Calculated properties

At the transition-state theory on rev-vdW-DF2//r2SCAN+rVV10 level, the reaction Mo(CO)6 → Mo(CO)5* + CO* at a full inhibitor layer of 1,3-dimethylimidazol-2-ylidene (bound by IMe → C5H7N2* + ½ H2; 2.6 per nm²) on clean (110) surface of molybdenum (1.54 nm² cell, gas at 10 Pa) (remark: not checked against measurements; an unconfirmed saddle; the inhibitors move aside, over an unknown barrier; with estimated vibrations) shows a log10 of the net rate per site in s⁻¹ at 150 °C, for this reaction in the absence of competing ones of -16.6, a log10 of the net rate per site in s⁻¹ at 250 °C, for this reaction in the absence of competing ones of -14.1 and a log10 of the net rate per site in s⁻¹ at 350 °C, for this reaction in the absence of competing ones of -12.4. According to transition-state theory on rev-vdW-DF2//r2SCAN+rVV10, the reaction O-[C6H15Si]* + MoO2Cl2 → O-MoOCl2(O[C6H15Si])* at a full inhibitor layer of butyl(dimethylamino)dimethylsilane (bound by SiMe2(nBu)(NMe2) + H* → SiC6H15* + C2H7N; 2.7 per nm²), less one molecule per cell, on amorphous Al2O3 film surface with an areal OH density of 7.2/nm² (1.11 nm² cell, gas at 10 Pa) (remark: not checked against measurements; an unconfirmed saddle; one patch of a glass that a learned potential made; the product can fall back, so it assumes a further step that takes 1 s; the reference layer relaxed to a lower form; the slab has a lower form; with estimated vibrations) has a log10 of the net rate per site in s⁻¹ at 250 °C, for this reaction in the absence of competing ones of -5.2, a log10 of the net rate per site in s⁻¹ at 400 °C, for this reaction in the absence of competing ones of -6.6 and a log10 of the net rate per site in s⁻¹ at 550 °C, for this reaction in the absence of competing ones of -8.0. At the transition-state theory on r2SCAN+rVV10 level, the reaction C3H9Si* + H2O → C3H10OSi + H* at a full inhibitor layer of (dimethylamino)trimethylsilane (bound by SiMe3(NMe2) + H* → SiC3H9* + C2H7N; 2.8 per nm²) on Cu2O(100) with a bridging OH density of 5.6 nm⁻², as a model of the native oxide on Cu (1.43 nm² cell, gas at 10 Pa) (remark: this method missed its lab check on layers' densities and losses; with estimated vibrations) shows a log10 of the net rate per site in s⁻¹ at 150 °C, for this reaction in the absence of competing ones of -11.0, a log10 of the net rate per site in s⁻¹ at 250 °C, for this reaction in the absence of competing ones of -8.3, a log10 of the net rate per site in s⁻¹ at 350 °C, for this reaction in the absence of competing ones of -6.4 and a log10 of the net rate per site in s⁻¹ at 450 °C, for this reaction in the absence of competing ones of -5.0. According to transition-state theory on optB88-vdW//r2SCAN+rVV10, the reaction Ru(tmm)(CO)3 → C7H5O3Ru* + H* (by C-H scission; Ru(tmm)(CO)3 = tricarbonyl(trimethylenemethane)ruthenium) at a full inhibitor layer of pyridine (bound by pyridine → C5H4N* + ½ H2; 4.7 per nm²) on clean (110) surface of tungsten (1.48 nm² cell, gas at 10 Pa) (remark: not checked against measurements; assumes that the H is carried off; from a constrained structure, not a true saddle; the inhibitors move aside, over an unknown barrier; the top may be a constrained point on the way into the layer; with estimated vibrations) has a log10 of the net rate per site in s⁻¹ at 150 °C, for this reaction in the absence of competing ones of -28.6, a log10 of the net rate per site in s⁻¹ at 250 °C, for this reaction in the absence of competing ones of -23.8 and a log10 of the net rate per site in s⁻¹ at 350 °C, for this reaction in the absence of competing ones of -20.5. According to transition-state theory on r2SCAN+rVV10, the reaction O-H* + RuO4 → O-RuO3(OH)* at a full inhibitor layer of trimethoxy(phenyl)silane (bound by SiPh(OMe)3 + H* → SiC8H11O2* + CH4O; 2.1 per nm²) on amorphous SiO2 with 4.1 OH per nm² (1.45 nm² cell, gas at 10 Pa) (remark: not checked against measurements; one patch of a glass that a learned potential made; the product can fall back, so it assumes a further step that takes 1 s; the slab has a lower form; with estimated vibrations) has a log10 of the net rate per site in s⁻¹ at 150 °C, for this reaction in the absence of competing ones of -20.7, a log10 of the net rate per site in s⁻¹ at 250 °C, for this reaction in the absence of competing ones of -19.1 and a log10 of the net rate per site in s⁻¹ at 350 °C, for this reaction in the absence of competing ones of -18.0. According to transition-state theory on rev-vdW-DF2//r2SCAN+rVV10, the reaction O-H* + Ru(EtCp)2 → O-Ru(EtCp)* + EtCpH (Ru(EtCp)2 = bis(ethylcyclopentadienyl)ruthenium) at a full inhibitor layer of (dimethylamino)trimethylsilane (bound by SiMe3(NMe2) + H* → SiC3H9* + C2H7N; 2.5 per nm²) on OH-terminated disordered RuO2 layer on Ru(0001) at 3.8 OH/nm², modelling native ruthenium oxide (1.57 nm² cell, gas at 10 Pa) (remark: not checked against measurements; a lower path may exist; a surface atom is drawn up, over an unknown barrier; an unconfirmed saddle; its electronic state is in doubt; one patch of a glass that a learned potential made; with estimated vibrations) has a log10 of the net rate per site in s⁻¹ at 150 °C, for this reaction in the absence of competing ones of -35.1, a log10 of the net rate per site in s⁻¹ at 250 °C, for this reaction in the absence of competing ones of -28.7 and a log10 of the net rate per site in s⁻¹ at 350 °C, for this reaction in the absence of competing ones of -24.4. At the transition-state theory on r2SCAN+rVV10 level, the reaction CH3O3S* + H2 → MeSO3H + H* at a full inhibitor layer of methanesulfonic acid (bound by MeSO3H → CH3SO3* + ½ H2; 5.7 per nm²) on clean (0001) surface of ruthenium (1.57 nm² cell, gas at 10 Pa) (remark: this method missed its lab check on layers' densities and losses; a higher saddle may lie on the way; the loss may only thin the layer; the reference surface relaxed to a lower form) shows a log10 of the net rate per site in s⁻¹ at 150 °C, for this reaction in the absence of competing ones of -16.4, a log10 of the net rate per site in s⁻¹ at 250 °C, for this reaction in the absence of competing ones of -11.6, a log10 of the net rate per site in s⁻¹ at 350 °C, for this reaction in the absence of competing ones of -8.3 and a log10 of the net rate per site in s⁻¹ at 450 °C, for this reaction in the absence of competing ones of -5.9. According to transition-state theory on r2SCAN+rVV10, the reaction [C5H13O2Si]* + Hf(NMe2)4 → NMe2* + [C5H13O2Si]Hf(NMe2)3* (Hf(NMe2)4 = tetrakis(dimethylamido)hafnium) at a full inhibitor layer of trimethoxy(propyl)silane (bound by Si(nPr)(OMe)3 + H* → SiC5H13O2* + CH4O; 2.3 per nm²) on hydroxylated m-ZrO2(-111), bridging OH coverage 4.5 nm⁻² (1.33 nm² cell, gas at 10 Pa) (remark: not checked against measurements; from a constrained structure, not a true saddle; the final products' energy is unknown; with estimated vibrations) has a log10 of the net rate per site in s⁻¹ at 150 °C, for this reaction in the absence of competing ones of -46.9, a log10 of the net rate per site in s⁻¹ at 250 °C, for this reaction in the absence of competing ones of -39.5 and a log10 of the net rate per site in s⁻¹ at 350 °C, for this reaction in the absence of competing ones of -34.4. At the transition-state theory on r2SCAN+rVV10 level, the reaction Ru(dmbd)(CO)3 → Ru(dmbd)(CO)2* + CO* (Ru(dmbd)(CO)3 = tricarbonyl(2,3-dimethylbutadiene)ruthenium) at a full inhibitor layer of 3-hexyne (bound by hexyne → C6H9* + ½ H2; 2.7 per nm²) on clean (111) surface of copper (1.48 nm² cell, gas at 10 Pa) (remark: not checked against measurements; the product can fall back, so it assumes a further step that takes 1 s; with estimated vibrations) shows a log10 of the net rate per site in s⁻¹ at 150 °C, for this reaction in the absence of competing ones of -20.0, a log10 of the net rate per site in s⁻¹ at 250 °C, for this reaction in the absence of competing ones of -19.1 and a log10 of the net rate per site in s⁻¹ at 350 °C, for this reaction in the absence of competing ones of -18.7. At the transition-state theory on optB88-vdW//r2SCAN+rVV10 level, the reaction Mo(CO)6 → MoC6O6(NH2)* (in which the surface's Si-N bond parts, with what it took from the surface in brackets) at a full inhibitor layer of hexafluoroacetylacetone (enol) (bound by Hhfac + NH2* → C5HO2F6* + NH3; 1.7 per nm²), less one molecule per cell, on amorphous Si3N4, surface groups: 4.3 NH2/nm² + 4.3 NH/nm² (1.16 nm² cell, gas at 10 Pa) (remark: not checked against measurements; its edge-sharing tetrahedra may be unusually reactive; one patch of a glass that a learned potential made; the slab has a lower form; with estimated vibrations) shows a log10 of the net rate per site in s⁻¹ at 150 °C, for this reaction in the absence of competing ones of -9.5, a log10 of the net rate per site in s⁻¹ at 250 °C, for this reaction in the absence of competing ones of -8.1 and a log10 of the net rate per site in s⁻¹ at 350 °C, for this reaction in the absence of competing ones of -8.2. At the transition-state theory on r2SCAN+rVV10 level, the reaction MoOF4 → MoOF3* + F* on (0001) surface of wurtzite CoO bearing 5.7 bridging OH groups per square nanometre, representing cobalt native oxide (1.40 nm² cell, gas at 10 Pa) (remark: this method missed its lab check on sticking probabilities; a higher saddle may lie on the way; includes a rearrangement of the surface; other bonds change too; the product can fall back, so it assumes a further step that takes 1 s) shows a log10 of the net rate per site in s⁻¹ at 150 °C, for this reaction in the absence of competing ones of 0.4, a log10 of the net rate per site in s⁻¹ at 250 °C, for this reaction in the absence of competing ones of 0.4, a log10 of the net rate per site in s⁻¹ at 350 °C, for this reaction in the absence of competing ones of 0.4 and a log10 of the net rate per site in s⁻¹ at 450 °C, for this reaction in the absence of competing ones of 0.4. According to transition-state theory on r2SCAN+rVV10, the reaction [C2H5O]* + RuCp2 → C5H5* + [C2H5O]Ru(C5H5) (RuCp2 = bis(cyclopentadienyl)ruthenium) at a full inhibitor layer of ethanol (bound by EtOH → C2H5O* + ½ H2; 6.7 per nm²) on bare TiN(100) surface (1.78 nm² cell, gas at 10 Pa) (remark: not checked against measurements; from a constrained structure, not a true saddle; the final products' energy is unknown; with estimated vibrations) has a log10 of the net rate per site in s⁻¹ at 150 °C, for this reaction in the absence of competing ones of -74.5, a log10 of the net rate per site in s⁻¹ at 250 °C, for this reaction in the absence of competing ones of -60.2 and a log10 of the net rate per site in s⁻¹ at 350 °C, for this reaction in the absence of competing ones of -50.4. According to transition-state theory on ωB97M-V//r2SCAN+rVV10, the reaction Ru(tmm)(CO)3 → Ru(tmm)(CO)2* + CO (Ru(tmm)(CO)3 = tricarbonyl(trimethylenemethane)ruthenium) at a full inhibitor layer of trimethoxy(propyl)silane (bound by Si(nPr)(OMe)3 + H* → SiC5H13O2* + CH4O; 2.5 per nm²) on amorphous HfO2 film surface with an areal OH density of 6.7/nm² (1.19 nm² cell, gas at 10 Pa) (remark: not checked against measurements; from a constrained structure, not a true saddle; one patch of a glass that a learned potential made; the final products' energy is unknown; with estimated vibrations) has a log10 of the net rate per site in s⁻¹ at 150 °C, for this reaction in the absence of competing ones of -54.9, a log10 of the net rate per site in s⁻¹ at 250 °C, for this reaction in the absence of competing ones of -44.5 and a log10 of the net rate per site in s⁻¹ at 350 °C, for this reaction in the absence of competing ones of -37.4. According to transition-state theory on r2SCAN+rVV10, the reaction Ru(tmm)(CO)2* + H2 → Ru(tmm)(CO)2(H2) (which leaves the surface) on AlN(0001), with NH2 on three in four of the top Al atoms and NH3 on the rest, carrying the product of Ru(tmm)(CO)3 → Ru(tmm)(CO)2* + CO (1.00 nm² cell, gas at 10 Pa) (remark: not checked against measurements; the polar slab has an unscreened field; the precursor's own reaction is doubtful) has a log10 of the net rate per site in s⁻¹ at 150 °C, for this reaction in the absence of competing ones of -4.9, a log10 of the net rate per site in s⁻¹ at 250 °C, for this reaction in the absence of competing ones of -3.1, a log10 of the net rate per site in s⁻¹ at 350 °C, for this reaction in the absence of competing ones of -1.8 and a log10 of the net rate per site in s⁻¹ at 450 °C, for this reaction in the absence of competing ones of -0.9. According to transition-state theory on optB88-vdW//r2SCAN+rVV10, the reaction HfCl4 → HfCl3* + Cl* at a full inhibitor layer of (dimethylamino)trimethylsilane (bound by SiMe3(NMe2) → SiC5H14N* + ½ H2; 1.8 per nm²), less one molecule per cell, on clean (111) surface of platinum (1.67 nm² cell, gas at 10 Pa) (remark: not checked against measurements; an unconfirmed saddle; the product can fall back, so it assumes a further step that takes 1 s; with estimated vibrations) has a log10 of the net rate per site in s⁻¹ at 150 °C, for this reaction in the absence of competing ones of -1.9, a log10 of the net rate per site in s⁻¹ at 250 °C, for this reaction in the absence of competing ones of -1.4 and a log10 of the net rate per site in s⁻¹ at 350 °C, for this reaction in the absence of competing ones of -1.0. At the transition-state theory on rev-vdW-DF2//r2SCAN+rVV10 level, the reaction SiMe3(NMe2) → SiC5H15N(H)* (in which the surface's O-H bond parts, with what it took from the surface in brackets; SiMe3(NMe2) = (dimethylamino)trimethylsilane) on amorphous TiO2 film surface with an areal OH density of 4.1/nm² (1.46 nm² cell, gas at 10 Pa) (remark: this method missed its lab check on sticking probabilities; no saddle was found; one patch of a glass that a learned potential made; the product can fall back, so it assumes a further step that takes 1 s) shows a log10 of the net rate per site in s⁻¹ at 150 °C, for this reaction in the absence of competing ones of 1.0, a log10 of the net rate per site in s⁻¹ at 250 °C, for this reaction in the absence of competing ones of -2.0, a log10 of the net rate per site in s⁻¹ at 350 °C, for this reaction in the absence of competing ones of -4.0 and a log10 of the net rate per site in s⁻¹ at 450 °C, for this reaction in the absence of competing ones of -5.5. According to transition-state theory on optB88-vdW//r2SCAN+rVV10, the reaction [C5H14NSi]* + CoCp2 → C5H5* + [C5H14NSi]Co(C5H5)* (CoCp2 = bis(cyclopentadienyl)cobalt) at a full inhibitor layer of (dimethylamino)trimethylsilane (bound by SiMe3(NMe2) → SiC5H14N* + ½ H2; 2.0 per nm²), less one molecule per cell, on clean (0001) surface of cobalt (1.47 nm² cell, gas at 10 Pa) (remark: not checked against measurements; from a constrained structure, not a true saddle; the final products' energy is unknown; with estimated vibrations) has a log10 of the net rate per site in s⁻¹ at 150 °C, for this reaction in the absence of competing ones of -22.9, a log10 of the net rate per site in s⁻¹ at 250 °C, for this reaction in the absence of competing ones of -16.9 and a log10 of the net rate per site in s⁻¹ at 350 °C, for this reaction in the absence of competing ones of -14.2. At the transition-state theory on rev-vdW-DF2//r2SCAN+rVV10 level, the reaction SiCl4 → SiCl3* + Cl* on amorphous Si2N2O slab bearing NH2 (1.7 nm⁻²), OH (3.4 nm⁻²) and NH (3.4 nm⁻²) (1.18 nm² cell, gas at 10 Pa) (remark: this method missed its lab check on sticking probabilities; its edge-sharing tetrahedra may be unusually reactive; one patch of a glass that a learned potential made; the product can fall back, so it assumes a further step that takes 1 s; the slab has a lower form; with estimated vibrations) shows a log10 of the net rate per site in s⁻¹ at 150 °C, for this reaction in the absence of competing ones of -3.5, a log10 of the net rate per site in s⁻¹ at 250 °C, for this reaction in the absence of competing ones of -3.1, a log10 of the net rate per site in s⁻¹ at 350 °C, for this reaction in the absence of competing ones of -4.4 and a log10 of the net rate per site in s⁻¹ at 450 °C, for this reaction in the absence of competing ones of -5.7. According to transition-state theory on rev-vdW-DF2//r2SCAN+rVV10, the reaction Ge-H* + Si2H6 → Ge-SiH3* + SiH4 on Si0.5Ge0.5(100)-(2×1) with the dangling bond of each dimer atom saturated by one H (1.22 nm² cell, gas at 10 Pa) (remark: this method missed its lab check on sticking probabilities; one random arrangement of the alloy; with estimated vibrations) has a log10 of the net rate per site in s⁻¹ at 150 °C, for this reaction in the absence of competing ones of -19.2, a log10 of the net rate per site in s⁻¹ at 250 °C, for this reaction in the absence of competing ones of -15.4, a log10 of the net rate per site in s⁻¹ at 350 °C, for this reaction in the absence of competing ones of -12.7 and a log10 of the net rate per site in s⁻¹ at 450 °C, for this reaction in the absence of competing ones of -10.7.